Calculated properties

amorphous HfO2 with 6.7 OH/nm², reaction Si2H6 → SiH2(SiH3)* + H*, A = 1.19 nm² per cell
functional: ωB97M-V//r2SCAN+rVV10
remark: not checked against measurements; one patch of a glass that a learned potential made; other bonds change too
reaction energy from the separated reactants to the adsorbed products, with the surface annealed: -0.13 eV

amorphous MoO3 with 4.1 OH per nm² (a model of molybdenum's native oxide), (1,3-cyclohexadiene)(p-cymene)ruthenium adsorbed, 1.46 nm² cell
functional: rev-vdW-DF2//r2SCAN+rVV10
remark: not checked against measurements; one patch of a glass that a learned potential made
molecular adsorption energy (negative if bound): -1.59 eV

amorphous SiO2 with 4.1 OH per nm², reaction O-H* + CoCp(CO)2 → O-Co(CO)2* + CpH (CoCp(CO)2 = dicarbonyl(cyclopentadienyl)cobalt) at a full inhibitor layer of bis(dimethylamino)dimethylsilane (bound by SiMe2(NMe2)2 + H* → SiC4H12N* + C2H7N; 2.1 per nm²), 1.45 nm² cell, gas at 10 Pa
functional: transition-state theory on rev-vdW-DF2//r2SCAN+rVV10
remark: not checked against measurements; one patch of a glass that a learned potential made; the slab has a lower form; with estimated vibrations
lg(r_net / s⁻¹) per site, competing pathways excluded, T = 150 °C: -20.6
lg(r_net / s⁻¹) per site, competing pathways excluded, T = 250 °C: -16.8
lg(r_net / s⁻¹) per site, competing pathways excluded, T = 350 °C: -14.1

bare TiN(100) surface, bis(acetylacetonato)dicarbonylruthenium adsorbed on a full inhibitor layer of aniline (bound by aniline → C6H6N* + ½ H2; 4.5 per nm²), less one molecule per cell,, A = 1.78 nm² per cell
functional: optB88-vdW//r2SCAN+rVV10
remark: not checked against measurements
molecular adsorption energy (negative if bound): -1.05 eV

bare Ru(0001) surface, reaction Si(NCO)4 → Si(NCO)3* + NCO* at a full inhibitor layer of (dimethylamino)trimethylsilane (bound by SiMe3(NMe2) → SiC5H14N* + ½ H2; 1.9 per nm²), less one molecule per cell,, A = 1.57 nm² per cell
functional: r2SCAN+rVV10
remark: not checked against measurements
ΔE_r for forming the adsorbed products from the non-interacting reactants: -2.59 eV

bare W(110), reaction C5H15N2Si* → CH3* + C4H12N2Si* at a full inhibitor layer of tris(dimethylamino)(methyl)silane (bound by SiMe(NMe2)3 → SiC5H15N2* + C2H6N*; 1.3 per nm²), 1.48 nm² cell
functional: transition-state theory on optB88-vdW//r2SCAN+rVV10
remark: r2SCAN+rVV10 missed its lab check on layers' densities and losses; a higher saddle may lie on the way; faster ways of decomposing weren't searched; the product can fall back, so it assumes a further step that takes 1 s; the products may lie far above their lowest places; with estimated vibrations
lg(r_net / s⁻¹) per site, competing pathways excluded, T = 150 °C: -12.3
lg(r_net / s⁻¹) per site, competing pathways excluded, T = 250 °C: -10.0
lg(r_net / s⁻¹) per site, competing pathways excluded, T = 350 °C: -8.5
lg(r_net / s⁻¹) per site, competing pathways excluded, T = 450 °C: -7.4

NH2/NH-terminated amorphous Si3N4 (4.3 NH2/nm², 4.3 NH/nm²), reaction [C7H5O2]* + Hf(NMe2)4 → NMe2* + [C7H5O2]Hf(NMe2)3 (Hf(NMe2)4 = tetrakis(dimethylamido)hafnium) at a full inhibitor layer of benzoic acid (bound by PhCOOH + NH2* → C7H5O2* + NH3; 4.3 per nm²), less one molecule per cell,, at a gas pressure of 10 Pa, in a 1.16 nm² simulation cell
functional: transition-state theory on HSE06-D3(BJ)//r2SCAN+rVV10
remark: not checked against measurements; from a constrained structure, not a true saddle; its edge-sharing tetrahedra may be unusually reactive; one patch of a glass that a learned potential made; the slab has a lower form; with estimated vibrations
base-10 logarithm of the unimolecular rate constant from the adsorbed state in s⁻¹ at 250 °C: -36.8

bare Cu(111) surface, reaction Cu(hfac)2 → Cu(hfac)* + hfac* (Cu(hfac)2 = bis(hexafluoroacetylacetonato)copper) at a full inhibitor layer of aniline (bound by aniline → C6H6N* + ½ H2; 5.4 per nm²), less one molecule per cell,, A = 1.48 nm² per cell
functional: optB88-vdW//r2SCAN+rVV10
remark: not checked against measurements; a lower path may exist; crowded by its periodic images; from a constrained structure, not a true saddle; other bonds change too
activation barrier from the adsorbed state: 5.27 eV

bare cubic TaN(100), distorted, reaction [C2H5O]* + Hf(NMe2)4 → NMe2* + [C2H5O]Hf(NMe2)3 (Hf(NMe2)4 = tetrakis(dimethylamido)hafnium) at a full inhibitor layer of ethanol (bound by EtOH → C2H5O* + ½ H2; 7.8 per nm²), at a gas pressure of 10 Pa, in a 1.54 nm² simulation cell
functional: transition-state theory on rev-vdW-DF2//r2SCAN+rVV10
remark: not checked against measurements; a structure isn't fully relaxed; a surface atom is drawn up, over an unknown barrier; from a constrained structure, not a true saddle; its electronic state is in doubt; the final products' energy is unknown; the ideal slab's distortion is peculiar to this cell; with estimated vibrations
lg(r_net / s⁻¹) per site, competing pathways excluded, T = 150 °C: -56.3
lg(r_net / s⁻¹) per site, competing pathways excluded, T = 250 °C: -47.2
lg(r_net / s⁻¹) per site, competing pathways excluded, T = 350 °C: -41.0

Si0.5Ge0.5(100)-(2×1), with one H on each dimer atom, reaction Ge-H* + Ru(dmbd)(CO)3 → Ge-Ru(CO)3(dmbd·H)* (Ru(dmbd)(CO)3 = tricarbonyl(2,3-dimethylbutadiene)ruthenium), 1.22 nm² cell, gas at 10 Pa
functional: transition-state theory on r2SCAN+rVV10
remark: this method missed its lab check on sticking probabilities; one random arrangement of the alloy; the saddle may be that of another motion
Arrhenius activation energy E_a with the adsorbed state as initial state, T = 250 °C: 1.36 eV
log10 A (s⁻¹), reaction from the adsorbed state, 250 °C: 12.4
base-10 logarithm of the unimolecular rate constant from the adsorbed state in s⁻¹ at 250 °C: -0.7
lg(k_rev/s⁻¹), T = 250 °C: 0.6
log₁₀ of the forward reaction rate per surface site (s⁻¹) at 250 °C, back reaction ignored: -9.9

model of the native oxide film on cobalt, wurtzite CoO(0001) with bridging OH at a surface density of 5.7 nm⁻², reaction Ru(tmm)(CO)3 → C7H5O3Ru* + H* (by C-H scission, and then H2O leaves to the gas; Ru(tmm)(CO)3 = tricarbonyl(trimethylenemethane)ruthenium) at a full inhibitor layer of aniline (bound by aniline + OH* → C6H6N* + H2O; 3.6 per nm²), less one molecule per cell,, A = 1.40 nm² per cell
functional: r2SCAN+rVV10
remark: an unconfirmed saddle
Bader atomic charge of the Co atom taking part in the reaction, at the transition state: 1.21 e
Bader atomic charge of the O atom taking part in the reaction, at the transition state: -1.24 e
Bader atomic charge of the C atom taking part in the reaction, at the transition state: -0.52 e
Bader atomic charge of the H atom taking part in the reaction, at the transition state: 0.53 e

(2×1)-O/Mo(110) with 1/2 ML of O at 3-fold sites, HfCl4 adsorbed on a full inhibitor layer of aniline (bound by aniline → C6H6N* + ½ H2; 3.9 per nm²), less one molecule per cell,, A = 1.82 nm² per cell
functional: transition-state theory on optB88-vdW//r2SCAN+rVV10
remark: not checked against measurements; it binds more strongly between the inhibitors; rates may be too high at low temperature; with estimated vibrations
molecular desorption activation energy from the local Arrhenius slope at 250 °C: 0.66 eV
lg(k_des/s⁻¹), molecular desorption, T = 150 °C: 8.6
lg(k_des/s⁻¹), molecular desorption, T = 250 °C: 10.1
lg(k_des/s⁻¹), molecular desorption, T = 350 °C: 11.1